Mn4SbI5 [P-1] by r2SCAN+U => magnetic moment per atom 0.00 μB/atom